Simulation summary

| Formula | System | Functional | Remark | Result |
|---|---|---|---|---|
| a-HfO2 (6.7 OH/nm²) | reaction CH3S* + H* → MeSH at a full inhibitor layer of methanethiol (bound by MeSH + OH* → CH3S* + H2O; 3.3 per nm²), 1.19 nm² cell | HSE06-D3(BJ)//r2SCAN+rVV10 | r2SCAN+rVV10 missed its lab check on layers' densities and losses; an unconfirmed saddle; one patch of a glass that a learned potential made | activation energy 0.87 eV |
| clean Si0.5Ge0.5(001)-2×1, strained to the lattice of Si (−2.0%) | reaction AsH3(g) → AsH2* + H* (dissociative adsorption; AsH2 goes to the Ge atom and H to the Si atom) at the two atoms of one dimer (bare Si and bare Ge), 2.36 nm² cell | RPBE//r2SCAN+rVV10 | r2SCAN+rVV10 missed its lab check on barriers; a higher saddle may lie on the way; one random arrangement of the alloy; the adsorbed state is at another site | activation energy from the adsorbed state 1.07 eV |
| hydroxylated (101) surface of α-cristobalite SiO2, 4.9 OH nm⁻², all single silanols | reaction O-H* + Cu(acac)2 → O-Cu(acac)* + Hacac (first ligand exchange), 1.63 nm² cell | RPBE//r2SCAN+rVV10 | r2SCAN+rVV10 missed its lab check on barriers | activation energy from the adsorbed state 0.56 eV; transition-state energy relative to the separated reactants 0.70 eV; reverse activation energy from the adsorbed products 0.01 eV; ΔE‡_overall, largest rise from any state to a subsequent one, desorption step included 0.70 eV |
| CuCl2(001) facet | ligand transfer Cl* + Zn(C2H5)2 → C2H5* + ZnCl(C2H5), which hands C2H5 to a top Cu atom (originally bonded to 4 Cl), 1.67 nm² cell | r2SCAN+rVV10 | this method missed its lab check on barriers; a barrierless path may exist; a higher saddle may lie on the way; a lower magnetic state may exist; a spin crossing wasn't calculated; its electronic state is in doubt | activation energy from the adsorbed state 0.93 eV |
| GaF3(01-12) at its fivefold site | ligand transfer F* + HCl → Cl* + HF, which hands Cl to a top Ga atom (originally bonded to 5 F), 2.01 nm² cell | ωB97M-V//r2SCAN+rVV10 | r2SCAN+rVV10 missed its lab check on barriers; a higher saddle may lie on the way; no saddle was found; the ligand ends on another atom | activation energy from the initial state 0.77 eV |
| β-Si3N4(0001) with 6.0 OH and 6.0 NH per nm², carrying the product of O-H* + Ru(tmm)(CO)3 → O-Ru(CO)3(tmm·H)* | reaction Ru(CO)3(tmm·H)* + H2 → RuH(CO)3* + tmm·H2, 1.50 nm² cell | ωB97M-V//r2SCAN+rVV10 | not checked against measurements; the slab has a lower form | activation barrier from the adsorbed state 1.49 eV; transition-state energy relative to the separated reactants 1.39 eV; reaction energy from the separated reactants to the adsorbed products -0.89 eV; reaction energy including product desorption, relative to the separated reactants 0.51 eV; ΔE_des (gaseous product) 1.40 eV |
| clean molybdenum (110) surface | reaction RuO4 → RuO3* + O* (dissociative adsorption), 1.12 nm² cell | r2SCAN+rVV10 | this method missed its lab check on barriers; a lower path may exist; no saddle was found | activation energy from the start of the reaction path 0.00 eV |
| otherwise H-covered 4H-SiC(11-20) | reaction NH3(g) → NH2* + H* (dissociative adsorption; NH2 goes to the Si atom and H to the C atom) at two bonded surface atoms (bare Si and bare C), 1.07 nm² cell | HSE06-D3(BJ)//r2SCAN+rVV10 | r2SCAN+rVV10 missed its lab check on barriers | activation energy from the adsorbed state 0.54 eV; transition-state energy relative to the separated reactants -1.05 eV; reverse barrier 2.44 eV |
| clean (10-10) facet of GaN | etch step CH3F(g) → CH3 (on 1 N) + F (on 1 Ga) (CH3F breaking its C-F bond), 0.99 nm² cell | rev-vdW-DF2//r2SCAN+rVV10 | not checked against measurements | activation energy from the adsorbed state 1.13 eV; transition-state energy relative to the separated reactants 0.60 eV; reverse barrier 3.30 eV |
| otherwise clean Si(001)-2×1 | reaction SiH2Cl* → SiH2* + Cl* (decomposition of an adsorbed fragment; the group's Cl moves to a surface Si atom that is three or more bonds from its site, and its Si atom bonds to a surface Si atom that is two bonds from its site) at the two atoms of one dimer (Si-SiH2Cl and Si-Cl), 2.36 nm² cell | RPBE//r2SCAN+rVV10 | r2SCAN+rVV10 missed its lab check on barriers; a state with two lone dangling bonds may have a lower, spin-polarized form | activation barrier 0.84 eV; reverse barrier 1.12 eV |
| H-covered diamond(001)-2×1 | reaction H(g) + H* → H2(g) (abstraction by a radical) at a surface C atom, 1.01 nm² cell | ωB97M-V//r2SCAN+rVV10 with a CCSD(T) cluster correction | r2SCAN+rVV10 missed its lab check on barriers | activation energy from the adsorbed state 0.38 eV; transition-state energy relative to the separated reactants 0.42 eV; reverse activation energy from the adsorbed products 0.39 eV; ΔE‡_overall, largest rise from any state to a subsequent one, desorption step included 0.42 eV |
| clean (100) surface of copper | reaction BuSH → SH* + C4H9* (BuSH = butanethiol), 1.01 nm² cell | rev-vdW-DF2//r2SCAN+rVV10 | r2SCAN+rVV10 missed its lab check on barriers | activation barrier from the adsorbed state 0.97 eV; transition-state energy relative to the separated reactants -0.03 eV |
| Cl-terminated Ge(100)-(2×1) (one Cl per dimer atom) | etch step (*Ge)2(*GeCl)GeCl + HF(g) → (*Ge)2(*GeCl)GeF + HCl(g) (HF replacing Cl), 1.28 nm² cell | HSE06-D3(BJ)//r2SCAN+rVV10 | r2SCAN+rVV10 missed its lab check on barriers | activation energy from the adsorbed state 1.10 eV; transition-state energy relative to the separated reactants 0.87 eV; reverse activation energy relative to the adsorbed products 0.54 eV; ΔE_overall (maximum of later-state minus earlier-state energy, incl. desorption) 1.10 eV |
| α-AlF3(01-12) with an added AlF3 monomer | ligand transfer F* + Sn(acac)2 → acac* + SnF(acac), which hands acac to the added Al atom (originally bonded to 5 F), 1.92 nm² cell | r2SCAN+rVV10 | this method missed its lab check on barriers; a barrierless path may exist; a lower path may exist | activation energy from the adsorbed state 0.14 eV; transition-state energy relative to the separated reactants -0.56 eV; reverse activation energy from the adsorbed products 1.54 eV |
| surface-fluorinated α-Al2O3(0001), 15.3 F nm⁻² | ligand transfer F* + Al(CH3)3 → CH3* + AlF(CH3)2, which hands CH3 to a top Al atom (originally bonded to 3 O and 3 F), 1.37 nm² cell | ωB97M-V//r2SCAN+rVV10 | r2SCAN+rVV10 missed its lab check on barriers; a surface atom is also pulled from its site | activation energy from the adsorbed state 1.39 eV; transition-state energy relative to the separated reactants 0.96 eV; reverse activation energy from the adsorbed products 0.72 eV |
| CoSi2(111) (clean, Si-Co-Si termination) | etch step CH3Cl(g) → CH3 (on 1 Si) + Cl (on 1 Si) (CH3Cl breaking its C-Cl bond), 1.10 nm² cell | rev-vdW-DF2//r2SCAN+rVV10 | not checked against measurements; a structure isn't fully relaxed; its electronic state is in doubt | activation energy from the adsorbed state 0.90 eV; transition-state energy relative to the separated reactants 0.66 eV; reverse barrier 2.39 eV; effective barrier, defined as the largest rise from any state to a later state 0.90 eV |
| bare NiSi(010) slab (Miller indices referred to the Pnma cell with b shortest) | etch step CH3Cl(g) → CH3 (on 1 Si) + Cl (on 1 Si) (CH3Cl breaking its C-Cl bond), 1.13 nm² cell | r2SCAN+rVV10 | not checked against measurements; a structure isn't fully relaxed; the surface is metastable, as it has a lower form | activation energy from the adsorbed state 0.77 eV; transition-state energy relative to the separated reactants 0.18 eV; reverse barrier 3.22 eV; effective barrier, defined as the largest rise from any state to a later state 0.77 eV |
| amorphous TiO2 (4.1 OH/nm²) after the reaction Ru(dmbd)(CO)3 → Ru(dmbd)(CO)2* + CO | reaction Ru(dmbd)(CO)2* + H2 → RuH(CO)2(dmbd·H)* (and then RuC8H12O2 leaves to the gas), 1.46 nm² cell | r2SCAN+rVV10 | not checked against measurements; a lower path may exist; one patch of a glass that a learned potential made; the saddle may be that of another motion | activation barrier from the adsorbed state 1.00 eV; transition-state energy relative to the separated reactants 0.75 eV |
| Si-rich a-SiN:H with 13 at.% H (Si52N56H16 model) | reaction Si-Si + HF → Si-F + H-Si of one molecule with one Si-Si bond, at the bond with the lowest transition state found | rev-vdW-DF2 on r2SCAN+rVV10 geometries | barely checked against measurements; the glass is a bond-switching model; probably about 0.2 eV too low, to judge by coupled cluster on molecules | transition-state energy above the molecule's lowest state beside the bond 1.01 eV |
| native oxide of Co metal (wurtzite CoO(0001) model, 5.7 bridging OH groups per nm²) | reaction O-H* + Ru(EtCp)2 → O-Ru(EtCp)* + EtCpH (Ru(EtCp)2 = bis(ethylcyclopentadienyl)ruthenium), 1.40 nm² cell | r2SCAN+rVV10 | this method missed its lab check on barriers | activation barrier from the adsorbed state 1.88 eV; transition-state energy relative to the separated reactants 0.83 eV |
| bare W(110) | reaction Si(nPr)(OMe)3 → C6H15O3Si* + H* (by C-H scission; Si(nPr)(OMe)3 = trimethoxy(propyl)silane), 1.13 nm² cell | r2SCAN+rVV10 | this method missed its lab check on barriers; the adsorbed molecule has a nearly broken bond | activation barrier from the adsorbed state 0.49 eV |
| a-InGaZnO4 with 6.9 OH/nm² | reaction O-H* + O-Zr(C5H5)(NMe2)2* → (O)2Zr(C5H5)(NMe2)* + HNMe2 (later ligand exchange; following O-H* + ZrCp(NMe2)3 → O-Zr(C5H5)(NMe2)2* + HNMe2; the grafted Zr is bonded to two O of the surface), 1.16 nm² cell | r2SCAN+rVV10 | this method missed its lab check on barriers; a higher saddle may lie on the way; may be largely strain; one patch of a glass that a learned potential made | activation barrier 0.74 eV; reverse activation energy from the adsorbed products 0.61 eV; ΔE‡_overall, largest rise from any state to a subsequent one, desorption step included 1.56 eV |
| amorphous SiBCN with 8% H (modelled as Si28B24N54C8H10) | reaction B-C + NH3 → B-NH2 + H-C of one molecule with one B-C bond, mean over 3 typical bonds | r2SCAN+rVV10 | barely checked against measurements; the glass is a bond-switching model; this glass's gap and easiest reactions may be those of defects; probably about 0.2 eV too low, to judge by coupled cluster on molecules; at some sites it includes the molecule's move from another atom, where it may react more easily | transition-state energy above the molecule's lowest state beside the bond 2.63 eV |
| hydroxylated monoclinic ZrO2 (-111) surface with a bridging OH density of 4.5 nm⁻² | reaction Hf(NMe2)4 → Hf(NMe2)3* + NMe2* (Hf(NMe2)4 = tetrakis(dimethylamido)hafnium), 1.33 nm² cell | HSE06-D3(BJ)//r2SCAN+rVV10 | r2SCAN+rVV10 missed its lab check on barriers; includes a rearrangement of the surface | activation barrier from the adsorbed state 1.32 eV |